DFT results

* cubic NaMg6InS8 in Fm-3m, no. 225: DFT (r2SCAN) energy of formation -1.51 eV per atom
* hexagonal MgSi12C12 in P-6m2, no. 187: DFT (r2SCAN) energy of formation -0.25 eV per atom
* tetragonal Ac2MnO4 in P42/ncm, no. 138: DFT (r2SCAN) energy of formation -3.08 eV per atom
* Y2Bi4O8Te in P4/mmm: DFT (r2SCAN) energy of formation -2.06 eV per atom
* TlBaMg3V3O12 in Imma: DFT (r2SCAN) energy of formation -2.74 eV per atom
* trigonal W8Se9S16 in P-3, no. 147: r2SCAN+rVV10 energy of formation -0.61 eV per atom
* rhombohedral HgGa2Si2Se2 in R-3m, no. 166: r2SCAN+rVV10 energy of formation -0.35 eV per atom
* Sr2AlWO6 in Fm-3m: DFT (r2SCAN) energy of formation -3.00 eV per atom
* tetragonal K10Zn4Ge4S17 in I-4m2, no. 119: hybrid DFT (HSE06) energy of formation -1.06 eV per atom
* orthorhombic PbLaCuSe3 in Pnma, no. 62: hybrid DFT (HSE06) energy of formation -1.22 eV per atom
* Ag4Al in I4/m: DFT (r2SCAN) energy of formation -0.03 eV per atom
* B-Ta2O5: DFT (r2SCAN) energy of formation -3.09 eV per atom [experimental value: Ta2O5 (β): formation enthalpy -489 kcal/mol (powder, 298.15 K, combustion bomb calorimetry)]